Simulation summary

According to MACE-MPA-0 (machine-learned potential), AlIn3N3As (space group Cm) (on the lattice of Ga3AlN3As) has a minimum optical phonon frequency ω_min at the Γ point (imaginary modes negative) of 17.88 1/cm. According to r2SCAN, YSbO4 (space group I41/a) has a minimum optical phonon frequency ω_min at the Γ point (imaginary modes negative) of 96.03 1/cm. According to r2SCAN, ZnSrLiF6 (space group P312) (+1.5% biaxial strain in the (0001) plane) has a minimum optical phonon frequency ω_min at the Γ point (imaginary modes negative) of 74.58 1/cm. At the PBEsol level, AlMn3V2 (space group Cmmm) (+0.8% uniaxial strain along [100]) (remark: doubtful) shows a minimum optical phonon frequency ω_min at the Γ point (imaginary modes negative) of 178.8 1/cm.